{"formula": "LiCrS2", "sg": "C2/m, monoclinic", "case": "under 3 GPa pressure", "xc": "PBEsol+U", "magnetic moment per atom [Bohr magnetons per atom]": 0.00}
{"formula": "Mn7Ni3", "sg": "C2/m, monoclinic", "xc": "PBEsol", "remark": "not the ground state; doubtful", "magnetic moment per atom [Bohr magnetons per atom]": 0.37}
{"formula": "Ti3NbRu3Co", "sg": "P4mm", "xc": "PBEsol", "magnetic moment per atom [Bohr magnetons per atom]": 0.19}
{"formula": "Co4P6N12S", "sg": "I-43m", "xc": "r2SCAN", "remark": "not the ground state", "magnetic moment per atom [Bohr magnetons per atom]": 0.52}